## La2PdO4 in Cmce
r2SCAN results
formation energy from the elements: -2.8 eV per atom

## In2GeSe in I-42d
r2SCAN results
formation energy from the elements: -0.3 eV per atom

## Pt8(SO4)7(SeO4) in C2, #5
HSE06 results
formation energy from the elements: -0.9 eV per atom

## Lu2In in P63/mmc, #194
r2SCAN+rVV10 results
formation energy from the elements: -0.4 eV per atom

## CoTeO4 in P21/c, #14
r2SCAN results
formation energy from the elements: -1.1 eV per atom

## Mg5Tc2 in I4/mmm, #139
r2SCAN results
formation energy from the elements: 0.0 eV per atom

## Ti3Zn2In2 in Cmmm, #65
r2SCAN results
formation energy from the elements: -0.3 eV per atom

## CuCrSbO6 in P42nm, #102
r2SCAN+U results
formation energy from the elements: -1.5 eV per atom

## La2FeGaO6 in P21/c, #14
r2SCAN+U results
formation energy from the elements: -2.9 eV per atom

## Tb6HgSe4 in C2/m, #12
r2SCAN+rVV10 results
formation energy from the elements: -1.6 eV per atom

## TmAuGa2 in Cmcm, #63
r2SCAN results
formation energy from the elements: -0.7 eV per atom

## La32SbN31 in Pm-3m, #221
r2SCAN results
formation energy from the elements: -1.5 eV per atom

## Zr8Ge7WO32 in I-4, #82
r2SCAN results
formation energy from the elements: -2.8 eV per atom

## Ba16MoGe16Si15 in R3, #146
r2SCAN results
formation energy from the elements: -0.5 eV per atom

## HfV2Ga4 in I4/mmm, #139
r2SCAN results
formation energy from the elements: -0.4 eV per atom

## CsAgTeS3 in P213, #198
r2SCAN+rVV10 results
formation energy from the elements: -0.5 eV per atom